Computed values

Compound & Space group & measured & Theory & Calculated electronic band gap [eV] \\
\hline
Ir$_{3}$Ge$_{7}$ & Im$\bar{3}$m, No. 229 & band gap = 0 eV (a metal, no gap) & GGA-PBEsol & 0.00 \\
AsP$_{14}$S$_{2}$ & Pc, No. 7 & - & r²SCAN+rVV10 & 0.64 \\